Computed values

Calculations on GaAs0.5Sb0.5/In0.0625Al0.875Ga0.0625As on In0.09Ga0.91As(001) with HSE06 + SOC yield an electron barrier from GaAs0.5Sb0.5 into In0.0625Al0.875Ga0.0625As of -0.0171 eV, a hole barrier from GaAs0.5Sb0.5 into In0.0625Al0.875Ga0.0625As of 1.13 eV, a calculated bandgap of GaAs0.5Sb0.5 of 0.856 eV and a calculated bandgap of In0.0625Al0.875Ga0.0625As of 1.97 eV.
With r2SCAN+rVV10 with HSE06 band edges, we obtain for cubic PbSe(100) on rhombohedral Bi2GeTe4(0001), fit 2 a hole barrier from PbSe into Bi2GeTe4 of 0.501 eV and an electron barrier from Bi2GeTe4 into PbSe of 0.469 eV.
With r2SCAN+rVV10 with HSE06 band edges, we obtain for P63/mmc InSe(0001) on I41/amd GdVO4(100) (remark: 4f levels left out) a hole barrier from InSe into GdVO4 of 2.74 eV and an electron barrier from GdVO4 into InSe of -0.594 eV.
Calculations on tetragonal MoO2(101) on top of orthorhombic AlGaN2(100) [wurtzite (11-20)] with r2SCAN+rVV10 yield a shortest nearest-neighbour distance across the interface of 1.77 Å and a dipole-induced potential shift at the interface of -0.442 eV.
With r2SCAN+rVV10 with HSE06 band edges, we obtain for cubic CaF2(111) on monoclinic La2SiO5(010) a hole barrier from CaF2 into La2SiO5 of -2.98 eV and an electron barrier from La2SiO5 into CaF2 of 0.273 eV.
Calculations on Ta2O5(100) (B-type pentoxide structure) covered by TiN(001) with r2SCAN+rVV10 with HSE06 band edges yield an Ec − EF at the interface of 0.433 eV.
With r2SCAN+rVV10 with HSE06 band edges, we obtain for cubic NaBr(100) on tetragonal MgSiAs2(110), fit 3 a hole barrier from NaBr into MgSiAs2 of -2.33 eV and an electron barrier from MgSiAs2 into NaBr of 1.25 eV.
With r2SCAN with HSE06 band edges, we obtain for a GdSi contact on Si(110) (remark: 4f levels left out) an Ec − EF at the interface of 0.468 eV and an EF − Ev at the interface of 0.651 eV.
Calculations on orthorhombic MoP2(111) on top of cubic CaS(100), fit 2 with r2SCAN+rVV10 (remark: this method failed a lab check: work of separation) yield a work per unit area to separate the interface into two free surfaces of 0.676 J/m2.
Calculations on a Pt3Ti gate on amorphous Al2O3 with r2SCAN (remark: a learned potential made the glass) yield a work function of the separated electrode of 4.55 eV and a rigid work of separation of 1.81 J/m2.
With r2SCAN+rVV10 with HSE06 band edges, we obtain for orthorhombic TiSi(210) deposited on monoclinic HfO2(10-1), fit 2 (remark: this method failed a lab check: a barrier's change between two metals on one substrate) an Ec − EF at the interface of 1.62 eV and an EF − Ev at the interface of 4.04 eV.
Calculations on tetragonal SnO2(110) on orthorhombic Sr2Ta2O7(010), fit 2 with r2SCAN+rVV10 with HSE06 band edges yield a hole barrier from SnO2 into Sr2Ta2O7 of -1.66 eV and an electron barrier from Sr2Ta2O7 into SnO2 of -3.17 eV.
Calculations on cubic Mo(110) on top of cubic NiAl(110) with r2SCAN+rVV10 yield a work per unit area to separate the interface into two free surfaces of 4.29 J/m2, a shortest nearest-neighbour distance across the interface of 2.58 Å and a contact potential difference of -0.418 eV.
Calculations on monoclinic HfTe3(001) on top of cubic NaCl(100) with r2SCAN+rVV10 yield a shortest nearest-neighbour distance across the interface of 3.43 Å and a dipole-induced potential shift at the interface of -0.0353 eV.
With r2SCAN+rVV10 with HSE06 band edges, we obtain for cubic BaMoO3(100) deposited on cubic MgO(100) (remark: this method failed a lab check: a barrier's change between two metals on one substrate) an Ec − EF at the interface of 3.33 eV and an EF − Ev at the interface of 3.37 eV.
Calculations on trigonal NiCuAl3 intermetallic (space group P3m1) with r2SCAN yield a shear elastic modulus of 95 GPa and an E of 229 GPa.